First-principles data

| Compound | Space group | Functional | Frequency of the most intense IR-active phonon [cm⁻¹] | Intensity of the strongest IR band [km/mol] | Total intensity of the IR-active modes [km/mol] | Largest ωLO among the polar modes [cm⁻¹] |
|---|---|---|---|---|---|---|
| SrHfF6 | P21/c | r²SCAN | 289 | 347 | 2078 | 609 |
| Na5Dy4Si4O16F | I-4 | r²SCAN | 933 | 3418 | 17472 | 1039 |